crystal	space group	system	theory	result
K2NaMnF6	I4/mmm	(001) plane strained biaxially by +2.4%	DFT-PBE	magnetic moment per atom 0.40 μB per atom
InGaAlP3	Cm	+1% uniaxial strain along [010]	DFT-PBEsol	directionally averaged hole effective mass (harmonic mean) 0.239 m₀; E_strained − E_unstrained 0.732 meV per atom; stress along the uniaxial loading direction (positive for tension) 1.109 GPa
Ti4CN3	R-3m	(0001) plane strained biaxially by -3%	CHGNet 0.3.0 (machine-learned potential)	E_strained − E_unstrained 17.93 meV per atom; avg. in-plane stress (+ = tension) -10.32 GPa
SnSb2Te4	-	sheet, +3% in-plane biaxial strain	PET-MAD-S 1.6 (machine-learned potential)	E_strained − E_unstrained 9.818 meV per atom; average in-plane stress σ2D (+ tensile, − compressive) 2.122 N/m